AlScNd (#99) was studied in a learned potential, on a structure that the potential relaxed and DFT didn't, where its volume of the MLFF-optimized structure without DFT optimization equals 23.93 Å³ per atom, its E<sub>f</sub> (MLIP energy and geometry, not DFT-relaxed) equals -0.277 eV/atom and its machine-learned force field energy above the hull of competing phases (MLFF-optimised geometry, not optimised by DFT) equals 58 meV atom⁻¹.
Within a learned potential, on a structure that the potential relaxed and DFT didn't, Ag<sub>49</sub>GeBi<sub>29</sub> (#143) is found to have a volume of the MLFF-optimized structure without DFT optimization of 23.60 Å³ per atom, an E<sub>f</sub> (MLIP energy and geometry, not DFT-relaxed) of 0.047 eV/atom and a machine-learned force field energy above the hull of competing phases (MLFF-optimised geometry, not optimised by DFT) of 47 meV atom⁻¹.
Within a learned potential, on a structure that the potential relaxed and DFT didn't, Zr<sub>2</sub>MgO<sub>3</sub> (#166) is found to have a volume of the MLFF-optimized structure without DFT optimization of 11.05 Å³ per atom, an E<sub>f</sub> (MLIP energy and geometry, not DFT-relaxed) of -2.821 eV/atom and a machine-learned force field energy above the hull of competing phases (MLFF-optimised geometry, not optimised by DFT) of 168 meV atom⁻¹.
Within a learned potential, on a structure that the potential relaxed and DFT didn't, Pt<sub>8</sub>Na (#12) is found to have a volume of the MLFF-optimized structure without DFT optimization of 14.97 Å³ per atom, an E<sub>f</sub> (MLIP energy and geometry, not DFT-relaxed) of -0.039 eV/atom and a machine-learned force field energy above the hull of competing phases (MLFF-optimised geometry, not optimised by DFT) of 44 meV atom⁻¹.
Zr<sub>8</sub>Si<sub>2</sub>P<sub>9</sub> (#166) was studied in a learned potential, on a structure that the potential relaxed and DFT didn't, where its volume of the MLFF-optimized structure without DFT optimization equals 18.85 Å³ per atom, its E<sub>f</sub> (MLIP energy and geometry, not DFT-relaxed) equals -1.227 eV/atom and its machine-learned force field energy above the hull of competing phases (MLFF-optimised geometry, not optimised by DFT) equals 77 meV atom⁻¹.
Ni8B7 (C2) was studied in a learned potential, on a structure that the potential relaxed and DFT didn't, where its volume of the MLFF-optimized structure without DFT optimization equals 8.15 Å³ per atom, its E<sub>f</sub> (MLIP energy and geometry, not DFT-relaxed) equals -0.180 eV/atom and its machine-learned force field energy above the hull of competing phases (MLFF-optimised geometry, not optimised by DFT) equals 76 meV atom⁻¹.
Within a learned potential, on a structure that the potential relaxed and DFT didn't, Mg<sub>3</sub>Ba<sub>2</sub>N<sub>3</sub> (#193) is found to have a volume of the MLFF-optimized structure without DFT optimization of 19.00 Å³ per atom, an E<sub>f</sub> (MLIP energy and geometry, not DFT-relaxed) of -0.392 eV/atom and a machine-learned force field energy above the hull of competing phases (MLFF-optimised geometry, not optimised by DFT) of 365 meV atom⁻¹.
ScNi<sub>8</sub>La<sub>7</sub>O<sub>32</sub> (#1) was studied in a learned potential, on a structure that the potential relaxed and DFT didn't, where its volume of the MLFF-optimized structure without DFT optimization equals 12.36 Å³ per atom, its E<sub>f</sub> (MLIP energy and geometry, not DFT-relaxed) equals -1.881 eV/atom and its machine-learned force field energy above the hull of competing phases (MLFF-optimised geometry, not optimised by DFT) equals 221 meV atom⁻¹.
W<sub>10</sub>CsSi<sub>16</sub>Sb<sub>2</sub> (#123) was studied in a learned potential, on a structure that the potential relaxed and DFT didn't, where its volume of the MLFF-optimized structure without DFT optimization equals 16.23 Å³ per atom, its E<sub>f</sub> (MLIP energy and geometry, not DFT-relaxed) equals -0.172 eV/atom and its machine-learned force field energy above the hull of competing phases (MLFF-optimised geometry, not optimised by DFT) equals 115 meV atom⁻¹.
PdKSe<sub>2</sub> (#63) was studied in a learned potential, on a structure that the potential relaxed and DFT didn't, where its volume of the MLFF-optimized structure without DFT optimization equals 25.40 Å³ per atom, its E<sub>f</sub> (MLIP energy and geometry, not DFT-relaxed) equals -0.653 eV/atom and its machine-learned force field energy above the hull of competing phases (MLFF-optimised geometry, not optimised by DFT) equals 141 meV atom⁻¹.
Within a learned potential, on a structure that the potential relaxed and DFT didn't, Ta7AsS (P4/mmm) is found to have a volume of the MLFF-optimized structure without DFT optimization of 18.76 Å³ per atom, an E<sub>f</sub> (MLIP energy and geometry, not DFT-relaxed) of -0.339 eV/atom and a machine-learned force field energy above the hull of competing phases (MLFF-optimised geometry, not optimised by DFT) of 114 meV atom⁻¹.
Within a learned potential, on a structure that the potential relaxed and DFT didn't, Ti<sub>48</sub>YSi<sub>15</sub> (#187) is found to have a volume of the MLFF-optimized structure without DFT optimization of 15.79 Å³ per atom, an E<sub>f</sub> (MLIP energy and geometry, not DFT-relaxed) of -0.349 eV/atom and a machine-learned force field energy above the hull of competing phases (MLFF-optimised geometry, not optimised by DFT) of 109 meV atom⁻¹.
Ba<sub>2</sub>NaBO<sub>4</sub> (#31) was studied in a learned potential, on a structure that the potential relaxed and DFT didn't, where its volume of the MLFF-optimized structure without DFT optimization equals 17.19 Å³ per atom, its E<sub>f</sub> (MLIP energy and geometry, not DFT-relaxed) equals -2.730 eV/atom and its machine-learned force field energy above the hull of competing phases (MLFF-optimised geometry, not optimised by DFT) equals 124 meV atom⁻¹.
Bi<sub>12</sub>TeO<sub>20</sub> (#197) was studied in a learned potential, on a structure that the potential relaxed and DFT didn't, where its volume of the MLFF-optimized structure without DFT optimization equals 16.10 Å³ per atom, its E<sub>f</sub> (MLIP energy and geometry, not DFT-relaxed) equals -1.146 eV/atom and its machine-learned force field energy above the hull of competing phases (MLFF-optimised geometry, not optimised by DFT) equals 47 meV atom⁻¹.
Within a learned potential, on a structure that the potential relaxed and DFT didn't, Sc3Ni6Al2 (Im-3m) is found to have a volume of the MLFF-optimized structure without DFT optimization of 14.30 Å³ per atom, an E<sub>f</sub> (MLIP energy and geometry, not DFT-relaxed) of -0.598 eV/atom and a machine-learned force field energy above the hull of competing phases (MLFF-optimised geometry, not optimised by DFT) of 4 meV atom⁻¹.
WSi (P213) was studied in a learned potential, on a structure that the potential relaxed and DFT didn't, where its volume of the MLFF-optimized structure without DFT optimization equals 14.28 Å³ per atom, its E<sub>f</sub> (MLIP energy and geometry, not DFT-relaxed) equals -0.164 eV/atom and its machine-learned force field energy above the hull of competing phases (MLFF-optimised geometry, not optimised by DFT) equals 61 meV atom⁻¹.
TlZr<sub>12</sub>MgC<sub>6</sub>Te<sub>4</sub> (#174) was studied in a learned potential, on a structure that the potential relaxed and DFT didn't, where its volume of the MLFF-optimized structure without DFT optimization equals 17.85 Å³ per atom, its E<sub>f</sub> (MLIP energy and geometry, not DFT-relaxed) equals -0.933 eV/atom and its machine-learned force field energy above the hull of competing phases (MLFF-optimised geometry, not optimised by DFT) equals 39 meV atom⁻¹.
Within a learned potential, on a structure that the potential relaxed and DFT didn't, Sn<sub>3</sub>Pb<sub>2</sub>Nb<sub>3</sub>Ti<sub>6</sub>K (#12) is found to have a volume of the MLFF-optimized structure without DFT optimization of 21.33 Å³ per atom, an E<sub>f</sub> (MLIP energy and geometry, not DFT-relaxed) of -0.284 eV/atom and a machine-learned force field energy above the hull of competing phases (MLFF-optimised geometry, not optimised by DFT) of 60 meV atom⁻¹.
Zn2Ta2O7 (P-1) was studied in a learned potential, on a structure that the potential relaxed and DFT didn't, where its volume of the MLFF-optimized structure without DFT optimization equals 12.39 Å³ per atom, its E<sub>f</sub> (MLIP energy and geometry, not DFT-relaxed) equals -2.643 eV/atom and its machine-learned force field energy above the hull of competing phases (MLFF-optimised geometry, not optimised by DFT) equals 4 meV atom⁻¹.
Within a learned potential, on a structure that the potential relaxed and DFT didn't, AlHf<sub>9</sub>Si<sub>4</sub> (#69) is found to have a volume of the MLFF-optimized structure without DFT optimization of 18.52 Å³ per atom, an E<sub>f</sub> (MLIP energy and geometry, not DFT-relaxed) of -0.692 eV/atom and a machine-learned force field energy above the hull of competing phases (MLFF-optimised geometry, not optimised by DFT) of 35 meV atom⁻¹.
ordered Ta<sub>0.5</sub>Nb<sub>0.5</sub>C (#187) was studied in a learned potential, on a structure that the potential relaxed and DFT didn't, where its volume of the MLFF-optimized structure without DFT optimization equals 11.01 Å³ per atom, its E<sub>f</sub> (MLIP energy and geometry, not DFT-relaxed) equals -0.596 eV/atom and its machine-learned force field energy above the hull of competing phases (MLFF-optimised geometry, not optimised by DFT) equals 137 meV atom⁻¹.
V<sub>2</sub>OF<sub>8</sub> (#7) was studied in a learned potential, on a structure that the potential relaxed and DFT didn't, where its volume of the MLFF-optimized structure without DFT optimization equals 13.50 Å³ per atom, its E<sub>f</sub> (MLIP energy and geometry, not DFT-relaxed) equals -2.621 eV/atom and its machine-learned force field energy above the hull of competing phases (MLFF-optimised geometry, not optimised by DFT) equals 23 meV atom⁻¹.
Ta<sub>4</sub>BaTe<sub>3</sub> (#63) was studied in a learned potential, on a structure that the potential relaxed and DFT didn't, where its volume of the MLFF-optimized structure without DFT optimization equals 25.78 Å³ per atom, its E<sub>f</sub> (MLIP energy and geometry, not DFT-relaxed) equals -0.695 eV/atom and its machine-learned force field energy above the hull of competing phases (MLFF-optimised geometry, not optimised by DFT) equals 42 meV atom⁻¹.
Ti<sub>4</sub>Hf<sub>2</sub>Ga<sub>3</sub>N<sub>4</sub> (#187) was studied in a learned potential, on a structure that the potential relaxed and DFT didn't, where its volume of the MLFF-optimized structure without DFT optimization equals 13.14 Å³ per atom, its E<sub>f</sub> (MLIP energy and geometry, not DFT-relaxed) equals -1.307 eV/atom and its machine-learned force field energy above the hull of competing phases (MLFF-optimised geometry, not optimised by DFT) equals 57 meV atom⁻¹.
Zr2Nb4PbSnC4 (P3m1) was studied in a learned potential, on a structure that the potential relaxed and DFT didn't, where its volume of the MLFF-optimized structure without DFT optimization equals 15.34 Å³ per atom, its E<sub>f</sub> (MLIP energy and geometry, not DFT-relaxed) equals -0.623 eV/atom and its machine-learned force field energy above the hull of competing phases (MLFF-optimised geometry, not optimised by DFT) equals 103 meV atom⁻¹.
V<sub>4</sub>Ca<sub>4</sub>Na<sub>5</sub>O<sub>17</sub> (#82) was studied in a learned potential, on a structure that the potential relaxed and DFT didn't, where its volume of the MLFF-optimized structure without DFT optimization equals 13.28 Å³ per atom, its E<sub>f</sub> (MLIP energy and geometry, not DFT-relaxed) equals -2.669 eV/atom and its machine-learned force field energy above the hull of competing phases (MLFF-optimised geometry, not optimised by DFT) equals 37 meV atom⁻¹.
Within a learned potential, on a structure that the potential relaxed and DFT didn't, ScV2N (P4/nmm) is found to have a volume of the MLFF-optimized structure without DFT optimization of 12.78 Å³ per atom, an E<sub>f</sub> (MLIP energy and geometry, not DFT-relaxed) of -0.954 eV/atom and a machine-learned force field energy above the hull of competing phases (MLFF-optimised geometry, not optimised by DFT) of 109 meV atom⁻¹.
Ni<sub>8</sub>HgLa<sub>7</sub>O<sub>32</sub> (#1) was studied in a learned potential, on a structure that the potential relaxed and DFT didn't, where its volume of the MLFF-optimized structure without DFT optimization equals 12.55 Å³ per atom, its E<sub>f</sub> (MLIP energy and geometry, not DFT-relaxed) equals -1.691 eV/atom and its machine-learned force field energy above the hull of competing phases (MLFF-optimised geometry, not optimised by DFT) equals 224 meV atom⁻¹.
Within a learned potential, on a structure that the potential relaxed and DFT didn't, Nb5C4 (I4/m) is found to have a volume of the MLFF-optimized structure without DFT optimization of 12.12 Å³ per atom, an E<sub>f</sub> (MLIP energy and geometry, not DFT-relaxed) of -0.702 eV/atom and a machine-learned force field energy above the hull of competing phases (MLFF-optimised geometry, not optimised by DFT) of 23 meV atom⁻¹.
Within a learned potential, on a structure that the potential relaxed and DFT didn't, NaCaMgPd13Si2 (P4mm) is found to have a volume of the MLFF-optimized structure without DFT optimization of 15.42 Å³ per atom, an E<sub>f</sub> (MLIP energy and geometry, not DFT-relaxed) of -0.474 eV/atom and a machine-learned force field energy above the hull of competing phases (MLFF-optimised geometry, not optimised by DFT) of 67 meV atom⁻¹.
Zr3Ga2Ge3Te (Pmmn) was studied in a learned potential, on a structure that the potential relaxed and DFT didn't, where its volume of the MLFF-optimized structure without DFT optimization equals 19.02 Å³ per atom, its E<sub>f</sub> (MLIP energy and geometry, not DFT-relaxed) equals -0.717 eV/atom and its machine-learned force field energy above the hull of competing phases (MLFF-optimised geometry, not optimised by DFT) equals 22 meV atom⁻¹.
Within a learned potential, on a structure that the potential relaxed and DFT didn't, Ru<sub>2</sub>Zr<sub>5</sub>Sb (#140) is found to have a volume of the MLFF-optimized structure without DFT optimization of 20.42 Å³ per atom, an E<sub>f</sub> (MLIP energy and geometry, not DFT-relaxed) of -0.464 eV/atom and a machine-learned force field energy above the hull of competing phases (MLFF-optimised geometry, not optimised by DFT) of 183 meV atom⁻¹.